Calculated properties

crystal; symmetry; system; method; result
ZrTeHI; R3m; -; rVV10; "elastic constant C33 45.47 GPa; elastic constant C44 9.96 GPa; isotropic Poisson ratio (VRH) 0.259"
V₈TiHfSi₆; C2; neutral Hf_{V} defect, cell size N_atoms = 32; GAM; DOS within ~0.4 eV of E_F 0.810 states/eV per atom